First-principles data

Calculations on Al(acac)Cl adsorbed on Al-terminated θ-CuAl2(001) (acac: acetylacetonate) with rev-vdW-DF2 (remark: the surface itself rearranges) yield an aluminum–chlorine bond length in the adsorbate of 2.13 Å.
With scalar-relativistic r²SCAN, we obtain for an isolated pair of neutral Cl and Zr atoms (lowest electronic state found, relative to the separate atoms) (remark: not checked against measurements; r2SCAN's free Zr atom has a configuration that isn't the lowest in CCSD(T)) a pair interaction energy at an interatomic distance of 0.9 Å of 189.9 eV, a pair interaction energy at an interatomic distance of 1 Å of 122.5 eV, a pair interaction energy at an interatomic distance of 1.1 Å of 79.64 eV, a pair interaction energy at an interatomic distance of 1.2 Å of 52.23 eV, a pair interaction energy at an interatomic distance of 1.3 Å of 33.77 eV and a pair interaction energy at an interatomic distance of 1.4 Å of 20.96 eV.
With r2SCAN meta-GGA, we obtain for a Zn atom (bonded to 4 O at 1.94 to 2.07 Å) in amorphous In-Ga-Zn-O (In:Ga:Zn = 1:1:4) (defect-free, melt-quenched sample 2) (remark: such values missed their lab check; a learned potential made the glass) a ⁶⁷Zn quadrupole coupling constant (C_Q) of -18.2 MHz and an EFG tensor asymmetry of 0.67.
Calculations on Ga on Si's site next to S on O's site in alpha-quartz SiO2 (P3221) (charge -1) with r2SCAN meta-GGA (remark: such values missed their lab check) yield an O 1s binding energy shift relative to defect-free bulk in the initial-state approximation (single atom 2.3 Å from the defect centre) of -1.95 eV, an O 1s binding energy shift relative to defect-free bulk in the initial-state approximation (single atom 2.4 Å from the defect centre) of -1.87 eV, an O 1s binding energy shift relative to defect-free bulk in the initial-state approximation (single atom 2.5 Å from the defect centre) of -1.76 eV, a Si 2p binding energy shift relative to defect-free bulk in the initial-state approximation (single atom 2.6 Å from the defect centre) of -1.01 eV, an O 1s binding energy shift relative to defect-free bulk in the initial-state approximation (single atom 3.1 Å from the defect centre) of -0.88 eV and a Si 2p binding energy shift relative to defect-free bulk in the initial-state approximation (single atom 3.2 Å from the defect centre) of -1.26 eV.
With r2SCAN meta-GGA, we obtain for the N_i–O_i pair in diamond cubic Si (charge +1, Cs symmetry, local vibrational mode: the 6th highest of 6) a kinetic energy distribution (KED) fraction for the O atom in the defect of 0.33, a fractional contribution to the mode kinetic energy from a Si neighbour 1.75 Å away from the N of the defect of 0.17, a fractional contribution to the mode kinetic energy from a Si neighbour 1.74 Å away from the N of the defect of 0.10, a fractional contribution to the mode kinetic energy from a Si neighbour 1.78 Å away from the O of the defect of 0.09, a fractional contribution to the mode kinetic energy from a Si neighbour 1.72 Å away from the N of the defect of 0.07 and a kinetic energy distribution (KED) fraction for the N atom in the defect of 0.02.
With ωB97X-D3(BJ), we obtain for gaseous AlCl3(CO) (name: carbonyltrichloroaluminium) a Hirshfeld charge on Al of 0.42 e, a q_Hirshfeld per Cl atom of -0.21 e and a Hirshfeld (stockholder) charge of bound CO of 0.22 e.
Calculations on the product-side complex on the gas-phase pathway from CH3CH2SH + Si(OCH3)(OSiH3)3 to Si(OH)(OSiH3)3 + CH3CH2SCH3 (singlet; second reactant: a molecular model of a methoxy group; surface modeled: silica) with ωB97X-D3(BJ) yield an entropy with respect to the infinitely separated reactants (298 K, 1 bar) of -186.5 J/(mol K) and a sum of Hirshfeld charges on the atoms of the first reactant of 0.21 e.
Calculations on the reaction CH2NC* → CH2* + CN* on W(110) with RPBE//rev-vdW-DF2 (remark: not checked against measurements) yield a ΔE_rxn (species adsorbed separately) of -1.40 eV.
Calculations on the surface reaction CH2CHCHCHCHCHCC* + O* ⟶ CHCHCHCHCHCHCC* + OH* on the Cu(111) slab with r²SCAN+rVV10//rev-vdW-DF2 (remark: the same calculation in rev-vdW-DF2 missed its lab check) yield a barrier height from the separately adsorbed reactants of 0.80 eV.
With scalar-relativistic Hartree-Fock, we obtain for an isolated pair of neutral He and Kr atoms (lowest electronic state found, relative to the separate atoms) (remark: the same calculation in r2SCAN missed its lab check on noble gases' repulsion below 80 eV) a pair interaction energy at an interatomic distance of 0.07 Å of 8678.7 eV, a pair interaction energy at an interatomic distance of 0.1 Å of 5088.4 eV, a pair interaction energy at an interatomic distance of 0.125 Å of 3543.4 eV, a pair interaction energy at an interatomic distance of 0.15 Å of 2574.2 eV, a pair interaction energy at an interatomic distance of 0.2 Å of 1477.6 eV and a pair interaction energy at an interatomic distance of 0.25 Å of 928.5 eV.
Calculations on tetragonal (P42/nmc) Hf0.5Zr0.5O2 co-doped with La on 6.25% and Ge on 3.12% of the cation sites, with compensating vacancies on 1.56% of the O sites (zero pressure, one Zr15Hf14La2GeO63 SQS) with HSE06 on r²SCAN+rVV10 geometries (remark: not checked against measurements) yield an E_HOMO − E_HOMO(polar Pca2_1 phase), anion-aligned of -0.13 eV and a CBM relative to the polar Pca21 phase's CBM, anion-aligned of 0.78 eV.
With r2SCAN meta-GGA, we obtain for half-Heusler NiZnSb (remark: not checked against measurements) a Sb s-orbital share of the PDOS at EF of 3 % and a Sb p-orbital share of the PDOS at EF of 42 %.
With DFT (PBEsol), we obtain for the antipolar Pbca phase of Hf0.5Zr0.5O2 with Al substituted on 6.25% of the cation sites and 1.56% of the O sites vacant for charge compensation (coherent with the (001) plane of the polar phase at -2% biaxial strain, in its own most stable orientation, one SQS supercell (Hf15Zr15Al2O63)) (remark: not checked against measurements) a pseudocubic lattice parameter, shortest axis of 4.914 Å, a middle pseudocubic lattice parameter of 5.126 Å and a long-axis lattice parameter of the pseudocubic cell of 5.215 Å.
Calculations on polar orthorhombic (Pca21) ZrO2 with Mg on 3.12% of the cation sites and compensating vacancies on 1.56% of the O sites ((001) film at -3% biaxial strain, one quasi-random Zr31MgO63 cell, single domain, axis 1 the long one and 3 along the polarization as counted from fluorite) with DFT-LDA (remark: not checked against measurements) yield a C11 of 444 GPa, a C22 of 383 GPa, a C33 of 428 GPa, a C23 of 167 GPa, a C13 of 155 GPa and a C12 of 234 GPa.
Calculations on the transition state for diffusion of N into the stepped Ir(211) surface (1.4 nitrogen atoms nm⁻², on the path linking the energetically preferred shallow (≤ 2.15 Å) and deeper (2.15–4.3 Å) subsurface positions) with rev-vdW-DF2 yield a height of the nitrogen atom over the uppermost atoms of the pristine surface of -3.06 Å, a distance from the nitrogen atom to its nearest iridium neighbor of 1.85 Å and a net Bader charge of N of -0.80 e.
With r²SCAN+rVV10//rev-vdW-DF2, we obtain for adsorbed PH on Al-terminated RuAl(100) (remark: the same calculation in rev-vdW-DF2 missed its lab check) a formation energy ΔEf with respect to gaseous PH3 and H2 of -0.84 eV.